Computed values

| formula | symmetry | case | theory | remark | result |
|---|---|---|---|---|---|
| Al2B5 | No. 166 | - | r2SCAN meta-GGA | - | formation energy 0.31 eV/atom |
| Mg2In | No. 189 | (30-32) surface plane | r2SCAN meta-GGA | - | work function 3.77 eV |
| ordered ZnGa0.5Al1.5 | No. 194 | - | optB86b-vdW | - | theoretical band gap 0.00 eV |
| CsY7Bi2Te6 | No. 166 | - | r²SCAN+rVV10 | - | formation energy -1.48 eV/atom |
| Hf2ReB2 | No. 127 | (201) surface plane | r2SCAN meta-GGA | - | surface energy 3.11 J/m2 |
| CuAl3SiAs4Te | No. 1 | (-122) surface plane | r2SCAN meta-GGA | may be polar | surface energy 0.71 J/m2 |
| ZnPbP8 | No. 11 | - | r2SCAN meta-GGA | - | density 4.04 g/cm³; energy above competing phases 55 meV/atom; cohesive energy 3.22 eV/atom |
| Rb6MnInO6 | No. 2 | - | r²SCAN+U | - | shear modulus 14 GPa; Young's modulus 38 GPa |
| SrTa2Si4O14 | No. 7 | - | HSE06 hybrid DFT | - | theoretical band gap 5.73 eV |
| ordered WSe1.5S0.5 | No. 194 | - | HSE06 hybrid DFT | - | theoretical band gap 1.49 eV |
| ScAl3O6 | No. 12 | - | r²SCAN, Reuss's bound at 300 K | - | Reuss bulk modulus at 300 K by r2SCAN 96.5 GPa |
| YScTe2 | P-3m1 | - | r2SCAN meta-GGA | - | volume 27.7 Å³/atom |
| NH4F | No. 186 | - | HSE06 with spin-orbit coupling | - | share of Rashba's pattern in the conduction edge's spins in HSE06 0.00 % |
| Mg2Mn3Mo5N10 | No. 160 | temperature: 300 | r2SCAN meta-GGA | without scattering by spins | lattice thermal conductivity in its best direction at 300 K by the Boltzmann equation in r2SCAN 28.74 W/(m K); mean lattice thermal conductivity with one isotope of each element at 300 K by the Boltzmann equation in r2SCAN 24.65 W/(m K); lattice thermal conductivity along a at 300 K by the Boltzmann equation in r2SCAN 28.74 W/(m K); lattice thermal conductivity along b at 300 K by the Boltzmann equation in r2SCAN 28.74 W/(m K); lattice thermal conductivity along c at 300 K by the Boltzmann equation in r2SCAN 7.34 W/(m K) |
| Hf2ZrB4P | P-6m2 | - | r2SCAN meta-GGA | - | shear modulus 186 GPa; Young's modulus 434 GPa |
| PbY4Si3O13 | P63 | (11-20) surface | r2SCAN meta-GGA | - | surface energy 1.46 J/m2 |